Simulation summary

## rearranged form of bare monoclinic HfO2(001), then modified (O replaced by 2 F: 11.4 per nm²), recoil ejection of HfF from the surface, kick along the outward normal to the group HfF as a whole with ligands that it shared with its neighbours, which has 3 Hf-O, 3 Hf-F and 1 F-Hf bonds to the surface and whose Hf lies 1.41 Å below the highest atom, 1.06 nm² cell at 0 K, one trajectory after a recoil of 22.13 eV
r2SCAN molecular dynamics results
remark: may be off, as the trajectory didn't conserve energy well
emission angle θ with respect to the surface normal as the HfF4 comes clear: 32 °
E_trans,∥(HfF4) on clearing the surface: 0.66 eV
internal kinetic energy of HfF4 at the moment of escape: 2.62 eV
slab kinetic energy at the moment of HfF4 escape: 3.82 eV
largest slab-atom displacement at the moment the ejected HfF4 comes clear: 5.43 Å

## initially clean Al(110) with 8.9 Br atoms added per nm², recoil ejection of AlBr2 from the surface, 2.983 eV center-of-mass recoil of AlBr2 along the outward normal, with its Al atom 1.16 Å below the highest atom and 2 Al-Br bonds to the substrate, cell area 0.90 nm², T = 0 K, one trajectory
r2SCAN molecular dynamics results
emission angle θ with respect to the surface normal as the AlBr3 comes clear: 26 °
E_trans,∥(AlBr3) on clearing the surface: 0.03 eV
internal kinetic energy of AlBr3 at the moment of escape: 0.51 eV
slab kinetic energy at the moment of AlBr3 escape: 0.80 eV
largest slab-atom displacement at the moment the ejected AlBr3 comes clear: 0.64 Å